Hf$_{2}$N$_{2}$Se in #194 (+0.75% biaxial strain parallel to (0001)) was studied in HSE06 hybrid DFT, where its (0001) out-of-plane strain equals -0.514 %.